NaNpTaO6 (space group P-31c) was studied in r2SCAN meta-GGA, where its Ta–O nearest-neighbor distance equals 1.99 Å, its Np–O nearest-neighbor distance equals 2.07 Å and its Na–O nearest-neighbor distance equals 2.49 Å.
Within r²SCAN+rVV10, Zr2PI2 (space group P-3m1) is found to have a Zr 4d PDOS at EF (states/eV/Zr atom) of 0.48, a P 3p PDOS at EF (states/eV/P atom) of 0.025 and an I 5p PDOS at EF (states/eV/I atom) of 0.064.
BaPtCuGa (space group R3m) was studied in r2SCAN meta-GGA, where its CIELAB lightness L* equals 77, its color coordinate a* equals 2, its b* coordinate in CIELAB colour space equals 6 and its C* equals 7.
Within HSE06 hybrid DFT, C10H24Br2GeP2 (space group C2/c) is found to have a computed minimum direct energy gap of 4.59 eV and a computed band gap in the presence of spin-orbit coupling of 4.54 eV.
Within r2SCAN meta-GGA, Ni6SnTe2 (space group I4mm) is found to have a mean Ni Bader volume of 12.0 Å3, a mean Sn Bader volume of 15.2 Å3 and a mean Te Bader volume of 24.4 Å3.
Within r²SCAN+rVV10, La7OsBr12 (space group R-3) is found to have a net magnetic moment μ of 0.05 μB per atom.
Within HSE06 hybrid DFT, RbScSe2 (space group P63/mmc) is found to have a computed minimum direct energy gap of 3.14 eV, a computed band gap in the presence of spin-orbit coupling of 2.18 eV and a computed smallest direct gap including spin–orbit coupling (SOC) of 2.98 eV.
Zn2InAl2 (space group I4/mmm) was studied in r2SCAN meta-GGA, where its mean Zn Bader volume equals 20.4 Å3, its mean In Bader volume equals 22.8 Å3 and its mean Al Bader volume equals 13.9 Å3.